First-principles data

InGaZnO4 in the amorphous state, O atom (bonded to 3 In and 1 Zn at 2.08 to 2.33 Å), defect-free, quenched sample 3; HSE06 on r2SCAN geometries (remark: such values missed their lab check; a learned potential made the glass); quadrupole coupling C_Q of ¹⁷O: 3.64 MHz